{"compound": "SrAg2GeSi(1 0 0) slab", "space_group": "I4mm, No. 107", "system": "t_film = 6.6 Å", "method": "PBEsol", "work function [eV]": 3.92}
{"compound": "RuNi5Al6", "space_group": "Cmmm", "system": "(010) surface, 12.3 Å film", "method": "PBEsol", "work function [eV]": 4.85}
{"compound": "AsP", "system": "Pb_As defect in a sheet, 1 out of 16", "method": "HSE06", "remark": "doubtful: a missing or small moment may come from starting with too little spin, or none", "work function [eV]": 5.75}
{"compound": "Ta2AuAl", "space_group": "P4/mmm", "system": "(110) surface, 8.1 Å film", "method": "WC", "work function [eV]": 4.14}
{"compound": "tetragonal YC2(0 0 1) slab", "space_group": "I4/mmm, No. 139", "system": "t_film = 6.1 Å", "method": "MS0", "work function [eV]": 4.08}
{"compound": "Pt7Ag4 intermetallic", "space_group": "C2/m, No. 12", "system": "(1 0 0)-oriented surface, t_film = 8.9 Å", "method": "r2SCAN", "work function [eV]": 4.68}
{"compound": "Mn2Fe3Pd3Ni2 intermetallic", "space_group": "P4mm, No. 99", "system": "(1 1 0)-oriented surface, t_film = 7.6 Å", "method": "HSE06", "remark": "not the ground state; doubtful", "work function [eV]": 4.26}
{"compound": "Nb5Ga3 intermetallic", "system": "slab cut parallel to the (101) plane, about 11 Å thick, with tungsten in place of the outermost niobium", "method": "HISS", "work function [eV]": 4.46}
{"compound": "Sc3Au2CuZn3 intermetallic", "space_group": "P-62m, No. 189", "system": "(10-10)-oriented surface, t_film = 18.2 Å", "method": "r2SCAN+SOC", "work function [eV]": 3.66}
{"compound": "BaCaSi", "space_group": "Pnma", "system": "(100) surface, 8.4 Å film", "method": "r2SCAN", "work function [eV]": 3.56}
{"compound": "V5Cr4 intermetallic", "space_group": "I4/mmm, No. 139", "system": "(1 1 0)-oriented surface, t_film = 12.3 Å", "method": "LDA", "work function [eV]": 4.71}
{"compound": "hafnium tantalum carbide Hf5TaC6", "space_group": "C2/m, No. 12", "system": "(0 1 0)-oriented surface, t_film = 14.6 Å", "method": "r2SCAN", "work function [eV]": 3.29}
{"compound": "hafnium palladium silicide Hf2PdSi2", "space_group": "C2/m, No. 12", "system": "(1 0 0)-oriented surface, t_film = 8.9 Å", "method": "HSE06", "work function [eV]": 4.08}
{"compound": "Ti3B4", "space_group": "Immm", "system": "(010) surface, 8.1 Å film", "method": "r2SCAN+rVV10", "work function [eV]": 4.40}
{"compound": "Ti2Mo5 intermetallic", "space_group": "R-3m, No. 166", "system": "(0001)-oriented surface, t_film = 6.4 Å", "method": "r2SCAN", "work function [eV]": 3.72}
{"compound": "RhPt3Pd3", "space_group": "R-3", "system": "(10-11) surface, 11.4 Å film", "method": "r2SCAN+SOC", "work function [eV]": 5.33}